TaVFe$_2$P$_2$ (Pmn2$_1$) was studied in r2SCAN meta-GGA, where its mean separation ⟨d⟩ between tantalum and its 15 closest neighbors equals 2.760 Å.